| compound | space group | system | functional | remark | result | experimental value |
|---|---|---|---|---|---|---|
| BeZn2SSe2 | P3m1 | - | PBE0 | - | calculated smallest direct gap 3.733 eV | - |
| SrBa2F6 | P-3m1 | - | HSE06@PBE | - | calculated smallest direct gap 8.946 eV | - |
| PdAgCu2 | P4/mmm | biaxial ε∥ = -1.5%, (001) plane | DFT (PBEsol) | - | unit cell dimension a 3.875 Å; cell length c 3.576 Å; ρ_calc 10.56 g/cm^3; mean nearest-neighbor separation 2.636 Å; shortest Cu–X distance (X in the first shell) 2.636 Å; d_max from Cu to its first coordination shell 2.740 Å | - |
| GaAlP2 | P3m1 | - | SCAN | - | cell volume per atom 20 Å^3/atom | - |
| Li6O2ClBr | P4/mmm | - | PBEsol+D3(BJ) | - | formation energy from the elements -2.0 eV/atom | - |
| ZrNiSi4 | P2/c | - | DFT (PBEsol) | - | cell volume per atom 14 Å^3/atom | - |
| PtNiAl3 | P3m1 | - | DFT (PBE) | doubtful: it includes the strain energy of another functional's geometry | formation energy from the elements -0.8 eV/atom | - |
| Ta3NbC4 | P4/mmm | - | MACE-MPA-0 (machine-learned potential) | - | cell volume per atom 11 Å^3/atom | - |
| Bi2Te3 | - | sheet | r2SCAN+D3(BJ) | - | E_vac − E_CBM 4.3 eV | - |
| willemite-II Si3N4 | I-43d | +1.2% biaxial strain in the (111) plane | GFN1-xTB (tight binding) | - | electron effective mass 0.78 m0 | Si3N4 (amorphous): electron mass = 0.5 m_e (film, approximate value) |
| PbTaCSn | Pmm2 | - | optB88-vdW | - | electronic density of states near the Fermi level (within about 0.2 eV) 0.320 states/eV per atom; ⟨vF⟩ 5.058 10⁵ m/s | - |
| VGa3 | Pm-3n | at 20 gigapascals | DFT (PBEsol) | not the ground state; doubtful | cell volume per atom 13 Å^3/atom | - |
| PF4I | P4/nmm | - | DFT-LDA | - | cell volume per atom 17 Å^3/atom | - |
| GaAlN2 | P3m1 | - | DFT (PBEsol) | - | C33 374.9 GPa; C44 98.61 GPa; VRH Poisson's ratio 0.258; Vickers hardness (empirical model) 16.98 GPa; longitudinal sound velocity vl (polycrystalline) 8.534 km s⁻¹; shear sound speed (polycrystalline) 4.870 km s⁻¹ | - |
| CaCuP | P63/mmc | - | rev-vdW-DF2 | doubtful: the average over energy may be far from the value at the Fermi level itself, and can even change the other way | electronic density of states near the Fermi level (within about 0.2 eV) 0.070 states/eV per atom | - |
| MgZn2O3 | P3m1 | biaxial ε∥ = +2.25%, (0001) plane | DFT-LDA | - | strain energy 6.640 meV/atom; mean in-plane normal stress in the tension-positive convention 3.849 GPa | - |
| Zn2Al2O5 | P63/mmc | biaxial ε∥ = -3%, (10-10) plane | HSE06@PBE | - | calculated smallest direct gap 4.203 eV | - |
| Pt5InAl | P4/mmm | - | PET-OMat-S (machine-learned potential) | - | cell volume per atom 17 Å^3/atom | - |
| Nb3Mo3Al2 | R32 | - | PET-OMAD-S (machine-learned potential) | - | cell volume per atom 16 Å^3/atom | - |
| Li2CdGeO4 | C2/m | - | DFT (PBEsol) | - | lowest zone-center optical phonon frequency (negative if imaginary) 108.6 cm-1 | - |
| AgAlTe2 | I-42d | +2.25% biaxial strain in the (001) plane | PW91 | - | calculated energy gap 0.9 eV | unstrained AgAlTe2 (chalcopyrite, I-42d): band gap = 2.2 eV |
| CrFeGa2 | P4/mmm | uniaxial [110] strain of +2.4% | optB86b-vdW | - | net spin moment 0.0 μB/atom | - |
| CsPbIClBr | Pmmm | strained +1.5% in shear between [010] and [100] | DFT (PBE) | - | calculated energy gap 1.6 eV | - |
| WSeTe | P-6m2 | - | HSE06@PBE | - | calculated smallest direct gap 1.224 eV | - |
| Ag2MnF4 | Fmmm | - | DFT (PBEsol) | - | ρ_calc 5.690 g/cm^3; mean nearest-neighbor separation 2.075 Å; unit cell dimension a 5.968 Å; lattice parameter b 5.977 Å; cell length c 11.35 Å; average of the 9 shortest interatomic distances from the Ag site 2.738 Å | - |
| TiRu3O8 | Immm | biaxial ε∥ = +1.6%, (001) plane | LAK | - | electronic density of states near the Fermi level (within about 0.4 eV) 0.635 states/eV per atom | - |
| MoP | P-6m2 | - | DFT (PBEsol) | - | electronic density of states near the Fermi level (within about 0.2 eV) 0.386 states/eV per atom; ⟨vF⟩ 6.274 10⁵ m/s | - |
| NbAsP | Cm | at 12 gigapascals | DFT (PBEsol) | - | cell volume per atom 16 Å^3/atom | - |
| HfZrO4 | I-4m2 | - | PBE0@PBE | - | calculated smallest direct gap 7.005 eV | - |
| MgSnN2 | R3m | biaxial ε∥ = +1%, (11-20) plane | PET-MAD-S 1.6 (machine-learned potential) | without LO-TO splitting | highest Γ-point phonon frequency 689 cm-1 | - |
| Ca2CdZnS4 | P4/mmm | - | PW91 | doubtful | electronic density of states near the Fermi level (within about 0.2 eV) 0.052 states/eV per atom | - |
| La3AlO6 | Cm | - | MACE-MPA-0 (machine-learned potential) | - | lowest zone-center optical phonon frequency (negative if imaginary) 70.08 cm-1 | - |